Simulation summary

* In2O3 (amorphous), O atom (bonded to 4 In; to 3 In without the defect; 2.65 Å from the defect) at interstitial H (charge -1; as H on metal; nearest metals In at 1.8 Å, In at 2.0 Å, In at 2.9 Å, In at 3.1 Å and In at 3.1 Å): HSE06 on r2SCAN geometries (remark: such values missed their lab check; a learned potential made the glass; usually not the lowest form at this charge; includes a lasting rearrangement of the glass) nuclear quadrupole coupling constant C_Q of ¹⁷O 2.04 MHz
* wurtzite GaN (P63mc), P-Li pair (P_N–Li_Ga), charge +1, spin 1/2, about C1 symmetry, nucleus: Ga with 4 N at 1.93 to 1.99 Å, 3.01 Å from the atom with the most spin: DFT-HSE06 (remark: this charge is never the stable one; rough, as it's sensitive to the k-mesh; the isotropic part lacks core polarization) smallest-magnitude principal value of the ⁶⁹Ga hyperfine tensor 20.7 MHz, ⁶⁹Ga principal hyperfine coupling constant (second largest in magnitude) 21.5 MHz, largest-magnitude principal value of the ⁶⁹Ga hyperfine tensor 27.3 MHz
* bare AlN(10-10), C atom (in C2H5; bonded to 2 H and C, and to Al of the surface) of reacted AlEt3 (split into C4H10Al (on Al and N) and C2H5 (on Al)), coverage 1.08 per nm²: r2SCAN on r2SCAN+rVV10 geometries (remark: other products may be lower) C Bader charge (ground state) -0.55 e, final-state Bader charge of C, including the core-hole charge -1.25 e, screening electrons gained by the adsorbate with the core hole (Bader count, which overstates charge transfer) 0.20
* a free-standing (-111) film of 6 cation layers cut from monoclinic (P21/c) Hf0.5Zr0.5O2, Hf and Zr in alternate planes, with 2 H2O taken up on each face, doped with 1 Ge for Hf per 44 Å² cell, dopants in the outermost cation layer at the face with the higher vacuum level before doping: one-shot HSE06 on r2SCAN+rVV10 orbitals and geometries (remark: not checked against measurements; includes a lasting rearrangement of the host; sensitive to the arrangement of H; the k-mesh can miss a band edge) IE at the face with the higher vacuum level in the undoped film 6.88 eV, ionisation energy at the face with the lower vacuum level before doping 7.28 eV, χ at the face whose vacuum level was higher before doping 1.35 eV, electron affinity of the surface that had the lower vacuum level before doping 1.74 eV, calculated band gap (counting any surface states) 5.53 eV
* polar orthorhombic (Pca21) HfO2 with Al on 12.5% of the cation sites, Si on 6.25% of the cation sites and compensating vacancies on 3.12% of the O sites, stress-free, one quasi-random Hf26Al4Si2O62 cell, uniform polarization reversal with the polar and spacer layers swapping roles: r2SCAN+rVV10 (remark: includes an atom's hop to another site) V_TS per cation 34.30 Å^3, calculated band gap (at the transition state) 3.73 eV
* beta-Ga2O3 (C2/m), C on O's site next to Mg on Ga's site, charge +2, spin 1/2, on the O site with 3 Ga at a mean 1.91 Å and the Ga site with 6 O at a mean 2.00 Å, about C1 symmetry, nucleus: Ga with 5 O at 1.88 to 2.05 Å, 2.49 Å from the atom with the most spin: PBEsol on HSE06 geometries (remark: the isotropic part lacks core polarization) Fermi contact term for ⁶⁹Ga 5.60 MHz, dipolar hyperfine coupling T(⁶⁹Ga) (A∥ = A_iso + 2T) 7.81 MHz
* scission of surface-bound W(CH2)(CH3)5 into surface-bound W(CH3)5 and CH2 on W(110): harmonic transition-state theory on r2SCAN+rVV10//rev-vdW-DF2 (remark: the same calculation in rev-vdW-DF2 missed its lab check on barriers) decadic logarithm of the forward rate coefficient in s⁻¹ at 200 °C 12.3, decadic logarithm of the forward rate coefficient in s⁻¹ at 300 °C 12.5, decadic logarithm of the forward rate coefficient in s⁻¹ at 400 °C 12.6
* the reaction (CH3)2NNH2* → CH3N(CH2)NH2* + H* on Rh(111) precovered with 1.9 (Cp) per nm², 1.57 nm² cell: RPBE//rev-vdW-DF2 (remark: the clean surface's cell may differ in width) coverage-induced shift of the transition-state energy from its clean-surface value, both relative to the gas phase 0.58 eV
* three-coordinated Si bonded to one Ge, one O and one Si near the interface of HfO2/SiO2 on Si0.5Ge0.5(001) biaxially strained to Si, 0.7 Å into the Si0.5Ge0.5 from interface 1, the upper (001) face of Si0.5Ge0.5 against SiO2, total charge 0, reaction: Si• + NH3 → Si-NH2 + H: HISS (remark: one path at one site in one model; the released atom ends up bonded, not free; more than one step, with one saddle converged; not checked against measurements) E_TS − E(DB⁰) − E(NH3, gas) 1.24 eV
* formation of Ta(CH2)(CH3)2Cl2 and H2O from Ta(CH3)3Cl2 and OH via gas-phase abstraction: r2SCAN-D4//ωB97X-D3(BJ) (remark: the same calculation in ωB97M-V missed its lab check on transition metals' reaction enthalpies) enthalpy change of the reaction at 298 K -91.1 kJ mol⁻¹
* α-cristobalite SiO2(101) with 4.9 single silanols per nm², surface O atom (bonded to H and Si, and to Hf of the adsorbate; level with the adsorbate-free surface's top heavy atom) beside the adsorbed product of the step O-Hf(NEtMe)3* + H2S → O-Hf(NEtMe)2(SH)* + HNEtMe (earlier: Hf(NEtMe)4 binds at O-H and loses NEtMe as HNEtMe), coverage 0.61 per nm²: r2SCAN+rVV10 (remark: the product may have lower forms) bond length d(O-H) 0.97 Å, bond length d(O-Si) 1.65 Å, interatomic distance of the O-Hf bond (substrate to adsorbate) 2.49 Å
* InAlP2 (P-4m2), Sb at the Al position: r2SCAN with HSE06 band edges zero-phonon line (ZPL) for hole capture at q = 0 1.27 eV, lattice relaxation energy for hole capture by the 0 charge state 0.25 eV, mean phonon energy ħω for hole capture at q = 0 28 meV, classical energy barrier for hole capture by multiphonon emission at charge 0 1.05 eV, PL FWHM (300 K, hole capture, initial charge 0) 0.28 eV
* initially bare Si(100), with buckled dimers (p(2×2)), then modified (added HF: 6.8 per nm²), recoil ejection of F from the surface, kick along the outward normal to the F atom, which has 1 F-Si bond to the surface and is outermost, 1.18 nm² cell at 0 K: r2SCAN molecular dynamics (remark: not checked against measurements) est. post-escape outward K.E. of F3Si (recoil energy 7.334 eV) 0.23 eV
* amorphous 2:1:3 indium-gallium-zinc oxide, O atom (bonded to 1 In, 1 Ga and 1 Zn; 3.99 Å from the defect) at interstitial H (charge -1; as H on metal; nearest metals Zn at 1.7 Å, In at 1.9 Å, Zn at 2.9 Å, Zn at 3.4 Å and Ga at 3.5 Å): LAK on r2SCAN geometries (remark: such values missed their lab check; a learned potential made the glass; usually not the lowest form at this charge; includes a lasting rearrangement of the glass) nuclear quadrupole coupling constant C_Q of ¹⁷O 4.23 MHz
* Ni2Si (Pnma), Pd at the Ni position, the lowest of the inequivalent sites: optB86b-vdW on r2SCAN geometries (remark: not checked against measurements) solution energy of Pd relative to bulk Pd and bulk Ni 0.15 eV
* diamond(111), with one H on each top C atom, after adsorbing 13.7 H per nm², removal of one surface atom as CH2(g), 0.88 nm² cell: r2SCAN+rVV10 (remark: not checked against measurements; a rebuilt layer, which a real surface needn't reach; an upper bound) energy cost of removal at the easiest site found, with any ligands abstracted from the surface 6.48 eV
* solid Cu3(C9H24N3Si2)2(hmds) (C9H24N3Si2 has SMILES CN(C)C(=N[Si](C)(C)C)[N-][Si](C)(C)C), molecular crystal, space group C2/c, 2 formula units per primitive cell: rev-vdW-DF2 mean Cu–N bond distance 1.884 Å, average bridged Cu–Cu distance 2.697 Å, closest intermolecular H···H contact 2.24 Å, minimum intermolecular C–H distance 2.88 Å, minimum intermolecular Si–H distance 3.46 Å
* GaAlSb2 (P-4m2), Sn at the Sb position, an ordered alloy: r2SCAN+rVV10 with HSE06 band edges (remark: spin-orbit coupling matters here, and is left out; may be too deep; only probably shallow; this method missed its lab check) trap level E_t − E_v (0/-) 0.04 eV, trap depth E_c − E_t (0/-) 1.06 eV
* bare Ge(100), with buckled dimers (p(2×2)), N atom (bonded to H, N and C) of intact adsorbed benzotriazole, coverage 0.78 per nm²: r2SCAN on r2SCAN+rVV10 geometries (remark: less sure, as electrons probably drifted into a level that the hole pulls down) final-state Bader charge of N, including the core-hole charge -0.95 e, screening electrons gained by the adsorbate with the core hole (Bader count, which overstates charge transfer) 0.41
* rutile-structured TiO2 with Ti-site co-substitution of 1 Y and 1 P per 16-f.u. supercell, lowest arrangement found, stress-free, space group P1: DFT-PBEsol (remark: not checked against measurements; the rutile cell can't hold a distortion that may lower it) calculated band gap 2.07 eV
* Mo(PhEt)2 adsorbed on Mo(321) precovered with 0.6 PhEt per nm², 1.67 nm² cell, PhEt: ethylbenzene: r2SCAN+rVV10//rev-vdW-DF2 (remark: the same calculation in rev-vdW-DF2 missed its lab check on clean surfaces; an adsorbate's ring lies on the surface, and has nearly left its metal) chemisorption or physisorption energy (negative if bound) -6.13 eV, change in adsorption energy relative to the clean surface (positive = weaker binding) 0.25 eV
* amorphous 1:1:2 indium-gallium-zinc oxide, In atom (bonded to 5 O; 2.74 Å from the defect) at an O vacancy (charge 0; the missing O was bonded to 1 In and 2 Zn; nearest metals Zn at 1.9 Å, Zn at 2.0 Å, Ga at 2.7 Å, In at 2.7 Å and Zn at 3.5 Å): HSE06 on r2SCAN geometries (remark: such values missed their lab check, which had only other elements; a learned potential made the glass) ¹¹⁵In nuclear quadrupole coupling constant (C_Q) 301 MHz
* 4H-SiC (P63mc), Mg on Si's site next to N on C's site, 4H polytype, charge -1, on the Si site with 4 C at 1.88 to 1.89 Å and the C site with 4 Si at 1.88 to 1.90 Å, atom: N with 3 Si at 1.82 Å and 1 Mg at 2.09 Å, part of the defect: r2SCAN ΔSCF (remark: such values missed their lab check) N 1s core-level binding energy shift relative to substitutional N on the C site in charge state +1 -1.65 eV, initial-state N 1s binding-energy shift with respect to the N_C defect with charge +1 -1.89 eV, final-state screening term in ΔE_B(N 1s) relative to N_C(q = +1) 0.24 eV
* gas-phase dissociation YCp2Br → YCp2 + Br: r2SCAN-D4//ωB97X-D3(BJ) (remark: not checked against measurements) bond dissociation energy at 0 K 4.91 eV